| formula | symmetry | case | theory | remark | formation energy E_f [eV] |
|---|---|---|---|---|---|
| CaLa₂Zn | P4/mmm | neutral lanthanum antisite on the calcium site, 32-atom cell, chemical potentials of the pure elements | DFT (r2SCAN) | - | 0.16 |
| AuSn₂Zr₆ | P31m | neutral tin interstitial, 27-atom cell, chemical potentials of the pure elements | hybrid DFT (HSE06) | doubtful: it includes the strain energy of another functional's geometry | 1.78 |
| AsSTh | P4/nmm | neutral sulfur-site vacancy, 24-atom cell, chemical potentials of the pure elements | SG4 | - | 4.42 |
| ordered AlAs₀.₆Sb₀.₄ | R3m | neutral arsenic-site vacancy (site 2 of 3), 40-atom cell, chemical potentials of the pure elements | hybrid DFT (HSE06) | doubtful: it includes the strain energy of another functional's geometry | 4.36 |
| ZrPdIn5 | P4/mmm | neutral Zr-on-Pd antisite, 28-atom cell, from the pure elements | DFT (r2SCAN) | - | 1.56 |
| Au₂RhY | I4̄m2 | neutral rhodium antisite on the gold site (site 2 of 2), 32-atom cell, chemical potentials of the pure elements | DFT (r2SCAN) | - | 0.79 |
| Mo₅Nb₆Rh | C2/m | neutral molybdenum-site vacancy (site 3 of 3), 24-atom cell, chemical potentials of the pure elements | r2SCAN+SOC | doubtful: it includes the strain energy of another functional's geometry | 2.59 |
| KMnCO3F | P-6c2 | neutral K vacancy, 42-atom cell, from the pure elements | r2SCAN+rVV10 | not the ground state | 3.53 |
| monteponite (CdO) | - | neutral cadmium-site vacancy, O-rich case, periodic cell with 32 atoms | MACE-MPA-0 (machine-learned potential) | - | 0.73 |
| GaPtSi | F4̄3m | neutral gallium-site vacancy, 48-atom cell, chemical potentials of the pure elements | hybrid DFT (HSE06) | doubtful: it includes the strain energy of another functional's geometry | 1.62 |
| CuRhSnTi | F4̄3m | neutral titanium antisite on the copper site, 32-atom cell, chemical potentials of the pure elements | rev-vdW-DF2 | doubtful: it includes the strain energy of another functional's geometry | -0.28 |
| H₂HfSe | R3̄m | neutral hafnium-site vacancy, 32-atom cell, chemical potentials of the pure elements | rVV10 | - | 5.53 |
| Ni5Cu3In4 | P2/m | neutral Cu vacancy (next to 2 Cu, 4 In and 6 Ni), 24-atom cell, from the pure elements | DFT (r2SCAN) | - | 0.95 |
| ordered Cd₀.₅Zn₀.₅S₀.₅Se₀.₅ | P3m1 | neutral selenium-site vacancy (site 1 of 4), 48-atom cell, chemical potentials of the pure elements | r2SCAN+D4 | - | 2.29 |
| C₅HfNb₃W | R3m | neutral hafnium antisite on the niobium site (site 1 of 3), 40-atom cell, chemical potentials of the pure elements | DFT (r2SCAN) | - | -1.20 |
| PdAuIn4 | P4/mmm | neutral B interstitial, 24-atom cell, from the pure elements | hybrid DFT (HSE06) | doubtful: it includes the strain energy of another functional's geometry | 2.96 |